{"formula": "HfSnSi2O8", "sg": "Cm", "xc": "DFT-PBEsol", "hole effective mass (harmonic mean over directions) [m₀]": 3.785}
{"formula": "Co2SbAsS2", "sg": "P21", "xc": "PW91", "hole effective mass (harmonic mean over directions) [m₀]": 0.532}